Computed values

Nb2GaAl in P21/m
functional: DFT-r2SCAN
real part ε_1 of the complex permittivity for 633 nm light: 2.9
imaginary part of the dielectric function at 633 nm: 20

Sc6RhZn3 in P21/m
functional: DFT-r2SCAN
cell volume per atom: 19.2 Å³ per atom

ScIrPdGa in I-4m2
functional: DFT-r2SCAN
real part ε_1 of the complex permittivity for 633 nm light: -0.96
imaginary part of the dielectric function at 633 nm: 16

rhombohedral Fe3O2(O2)3 in R-3m
functional: r2SCAN+U
N_3d(E_F) of Fe in states/(eV·Fe atom): 0.019
N_2p(E_F) of O in states/(eV·O atom): 0.071

tetragonal YCuPO in P4/nmm
functional: DFT-r2SCAN
electron occupation of the 2p subshell per oxygen atom: 4.9
centre of gravity of the occupied O 2p states with respect to the Fermi energy: -3.91 eV

monoclinic MoC3OS2Cl7 in Pc
functional: r2SCAN+U+rVV10
EFG V_zz (Mo): 17.6 ×10²¹ V/m²
asymmetry parameter η of the Mo EFG tensor: 0.14
Mo quadrupolar coupling constant C_Q (absolute value): 9.37 MHz
highest ν_NQR(Mo): 2.80 MHz
EFG V_zz (O): -1.49 ×10²¹ V/m²
asymmetry parameter η of the O EFG tensor: 0.43

trigonal Y3PTe2 in P-3m1
functional: DFT-HSE06
calculated band-gap energy (incl. SOC): 0.00 eV

monoclinic Zr8ZnSn2 in C2/m
functional: DFT-r2SCAN
density of states at the Fermi level: 1.12 per eV per atom

monoclinic Mn2P4O13 in C2/c
functional: r2SCAN+U+rVV10
average QTAIM atomic volume of Mn: 8.4 Å3
average QTAIM atomic volume of P: 2.8 Å3
average QTAIM atomic volume of O: 15.4 Å3

Ba2SrSn2 in P4/mbm
functional: DFT-r2SCAN
μ_0M: 0.032 T
spin polarization of the density of states at the Fermi level: 40 %

La4ZrN4 in R-3m
functional: r2SCAN+rVV10
wavelength of the dip in R(λ): 540 nm
reflectance at the dip minimum: 14 %

monoclinic LaHfAuAs3 in P21/m
functional: DFT-r2SCAN
reflectance at 450 nm: 46 %
reflectance at 550 nm: 46 %
reflectance at 633 nm: 41 %
reflectance at 650 nm: 40 %